DFT results

r2SCAN run on KCu3P3O8F6 (C2/c) finished: bulk modulus = 33 GPa
r2SCAN run on MnPt3Ge (P-1) finished: electrons per atom (filled shells, Ge 4p) = 2.9, band centre from the Fermi level (filled shells, Ge 4p) = -5.14 eV
r2SCAN+U run on CdPu4O12 (C2/m) finished: other spins edge below the valence band top = 0.79 eV, other spins edge above the conduction band bottom = 0.62 eV
r2SCAN run on Ba2Ag2Zn15 (R-3m) (remark: metallic, and in good metals electrons carry most of the heat) finished: bulk over shear modulus = 2.13, longitudinal sound speed = 3.79 km/s, transverse sound speed = 2.03 km/s, mean sound speed = 2.27 km/s, Debye temperature = 259 K, minimum lattice thermal conductivity = 0.64 W/(m K)